Simulation summary

RPBE predicts that C migration along the Σ5 (310)[001] symmetric tilt grain boundary in fcc Ag (remark: the same calculation in r2SCAN missed its lab check) has an interstitial C migration energy along [001] of 0.40 eV and an interstitial C migration energy along [1-30] of 0.65 eV. DFT-PBEsol gives C diffusion in bulk fcc Rh (remark: the same calculation in r2SCAN missed its lab check) a migration barrier of the interstitial C of 1.82 eV.